Computed values

SnGe₆STe₆ (Cm), neutral vacant Ge site (Va_Ge) (site 5 of 6), 42-atom cell, from the pure elements | r2SCAN (remark: doubtful) | ΔEf 0.23 eV